Relaxed structures from a DFT study of CCCHCC adsorbed on Al/Co-terminated CoAl(110) precovered with 5.5 AlCl per nm²

They can include metastable forms and reference structures, such as a clean host or a free molecule. Learned potentials proposed many of the starting structures, and made any amorphous part.

A slab (Al37C5Cl5Co32H), relaxed in rev-vdW-DF2 with the first 32 atoms held:
80
Lattice="9.8332 0 0 -3.2777 9.2708 0 0 0 22.5" pbc="T T F"
Al 0 0 6
Co 2.458 0 6
Al 4.917 0 6
Co 7.375 0 6
Co -0.819 2.318 6
Al 1.639 2.318 6
Co 4.097 2.318 6
Al 6.555 2.318 6
Al -1.639 4.635 6
Co 0.819 4.635 6
Al 3.278 4.635 6
Co 5.736 4.635 6
Co -2.458 6.953 6
Al 0 6.953 6
Co 2.458 6.953 6
Al 4.917 6.953 6
Co 0.819 1.159 8.007
Al 3.278 1.159 8.007
Co 5.736 1.159 8.007
Al 8.194 1.159 8.007
Al 0 3.477 8.007
Co 2.458 3.477 8.007
Al 4.917 3.477 8.007
Co 7.375 3.477 8.007
Co -0.819 5.794 8.007
Al 1.639 5.794 8.007
Co 4.097 5.794 8.007
Al 6.555 5.794 8.007
Al -1.639 8.112 8.007
Co 0.819 8.112 8.007
Al 3.278 8.112 8.007
Co 5.736 8.112 8.007
Al 6.56 2.314 9.929
Co -0.788 2.305 10.014
Al 1.644 2.319 10.035
Co 4.077 2.328 10.034
Al -1.627 4.643 9.989
Al 3.271 4.636 10.023
Co 5.721 4.65 10.022
Co -2.45 6.935 10.037
Al 4.918 6.948 10.008
Al 0.002 6.95 10.038
Co 2.451 6.956 10.03
Al -3.26 9.264 10.018
Al 1.63 9.258 9.988
Co 4.118 9.251 9.997
Co 2.469 0.006 10.054
Co 0.82 4.631 10.051
Co 5.864 1.149 11.872
Co 7.427 3.353 11.871
Al 8.235 1.114 12.025
Al 3.293 1.192 12.049
Al 4.956 3.465 12.028
Al 1.588 5.841 11.983
Al 6.525 5.769 12.048
Al -1.579 8.059 11.963
Al 3.307 8.113 12.023
Al 0.023 3.444 12.059
Co 4.074 5.812 12.088
Co 5.783 8.071 12.082
Co 0.832 1.135 12.187
Co 2.491 3.499 12.174
Co -0.928 5.62 12.288
Co 0.924 8.267 12.302
C 4.822 0.437 13.404
C 7.734 4.576 13.4
C 5.553 1.521 13.752
C 6.957 3.523 13.75
Al 1.717 2.293 14.014
Al 3.154 4.806 14.013
Al 0.005 6.927 14.028
Al 4.929 6.961 13.975
Al -3.108 9.09 14.013
C 6.106 2.625 14.45
H 5.906 2.764 15.519
Cl 1.401 5.909 15.498
Cl -1.479 7.932 15.469
Cl 5.092 8.778 15.614
Cl 4.64 5.412 15.731
Cl 1.827 2.3 16.154

A slab (Al37C5Cl5Co32H), relaxed in rev-vdW-DF2 with the first 32 atoms held:
80
Lattice="9.8332 0 0 -3.2777 9.2708 0 0 0 22.5" pbc="T T F"
Al 0 0 6
Co 2.458 0 6
Al 4.917 0 6
Co 7.375 0 6
Co -0.819 2.318 6
Al 1.639 2.318 6
Co 4.097 2.318 6
Al 6.555 2.318 6
Al -1.639 4.635 6
Co 0.819 4.635 6
Al 3.278 4.635 6
Co 5.736 4.635 6
Co -2.458 6.953 6
Al 0 6.953 6
Co 2.458 6.953 6
Al 4.917 6.953 6
Co 0.819 1.159 8.007
Al 3.278 1.159 8.007
Co 5.736 1.159 8.007
Al 8.194 1.159 8.007
Al 0 3.477 8.007
Co 2.458 3.477 8.007
Al 4.917 3.477 8.007
Co 7.375 3.477 8.007
Co -0.819 5.794 8.007
Al 1.639 5.794 8.007
Co 4.097 5.794 8.007
Al 6.555 5.794 8.007
Al -1.639 8.112 8.007
Co 0.819 8.112 8.007
Al 3.278 8.112 8.007
Co 5.736 8.112 8.007
Al 6.561 2.314 9.928
Co -0.787 2.305 10.014
Al 1.645 2.318 10.035
Co 4.077 2.328 10.034
Al -1.626 4.643 9.989
Al 3.272 4.636 10.022
Co 5.723 4.65 10.022
Co -2.449 6.935 10.038
Al 4.919 6.948 10.008
Al 0.003 6.95 10.038
Co 2.452 6.956 10.03
Al -3.259 9.264 10.018
Al 1.631 9.258 9.988
Co 4.119 9.251 9.997
Co 2.47 0.006 10.054
Co 0.821 4.631 10.051
Co 5.865 1.149 11.871
Co 7.428 3.353 11.871
Al 8.236 1.113 12.024
Al 3.296 1.191 12.049
Al 4.957 3.464 12.026
Al 1.589 5.84 11.983
Al 6.527 5.768 12.049
Al -1.578 8.059 11.963
Al 3.308 8.113 12.023
Al 0.025 3.444 12.06
Co 4.076 5.812 12.088
Co 5.785 8.071 12.082
Co 0.833 1.135 12.189
Co 2.492 3.498 12.172
Co -0.926 5.62 12.288
Co 0.926 8.267 12.302
C 4.827 0.435 13.405
C 7.738 4.573 13.401
C 5.56 1.517 13.753
C 6.963 3.519 13.752
Al 1.724 2.291 14.014
Al 3.156 4.804 14.013
Al 0.006 6.926 14.028
Al 4.929 6.961 13.975
Al -3.107 9.089 14.013
C 6.114 2.62 14.452
H 5.917 2.757 15.522
Cl 1.402 5.906 15.498
Cl -1.479 7.932 15.469
Cl 5.092 8.776 15.616
Cl 4.643 5.412 15.729
Cl 1.873 2.312 16.152

A slab (Al37Cl5Co32), relaxed in rev-vdW-DF2 with the first 32 atoms held:
74
Lattice="9.8332 0 0 -3.2777 9.2708 0 0 0 22.5" pbc="T T F"
Al 0 0 6
Co 2.458 0 6
Al 4.917 0 6
Co 7.375 0 6
Co -0.819 2.318 6
Al 1.639 2.318 6
Co 4.097 2.318 6
Al 6.555 2.318 6
Al -1.639 4.635 6
Co 0.819 4.635 6
Al 3.278 4.635 6
Co 5.736 4.635 6
Co -2.458 6.953 6
Al 0 6.953 6
Co 2.458 6.953 6
Al 4.917 6.953 6
Co 0.819 1.159 8.007
Al 3.278 1.159 8.007
Co 5.736 1.159 8.007
Al 8.194 1.159 8.007
Al 0 3.477 8.007
Co 2.458 3.477 8.007
Al 4.917 3.477 8.007
Co 7.375 3.477 8.007
Co -0.819 5.794 8.007
Al 1.639 5.794 8.007
Co 4.097 5.794 8.007
Al 6.555 5.794 8.007
Al -1.639 8.112 8.007
Co 0.819 8.112 8.007
Al 3.278 8.112 8.007
Co 5.736 8.112 8.007
Co 2.447 0.03 9.999
Al 4.923 0.014 10.003
Al 9.83 0.006 10.03
Co -0.792 2.298 10.033
Co 4.069 2.337 10.033
Al 6.555 2.318 10.007
Co 0.831 4.605 9.999
Al 3.281 4.629 10.03
Al 8.187 4.621 10.003
Co 5.71 4.652 10.02
Co 7.354 6.948 9.984
Al 0 6.953 9.975
Co 2.478 6.958 9.984
Al 4.916 6.953 10.03
Co 4.123 9.254 10.02
Al 1.639 2.318 10.065
Co 5.742 1.171 11.931
Co 7.368 3.464 11.931
Co -0.796 5.815 11.942
Al 1.618 5.818 11.916
Al -1.619 8.088 11.916
Co 0.796 8.091 11.941
Al 3.339 1.098 12.098
Al 8.144 1.175 12.112
Al -0.063 3.538 12.097
Al 4.966 3.46 12.112
Co 4.074 5.829 12.085
Al 6.636 5.751 12.085
Co 5.758 8.076 12.084
Al 3.196 8.155 12.085
Co 0.801 1.149 12.18
Co 2.476 3.485 12.181
Al 0 6.953 13.85
Al 1.635 2.318 14.007
Al 3.104 4.834 14.01
Al 4.917 6.952 13.975
Al -3.105 9.072 14.01
Cl 1.439 5.969 15.397
Cl -1.438 7.938 15.397
Cl 4.706 5.249 15.651
Cl 5.126 8.652 15.651
Cl 1.62 2.317 16.146
